Mn3Pd5Sn2 (R-3m) by DFT-r2SCAN → magnetic moment per atom 0.86 μ_B/atom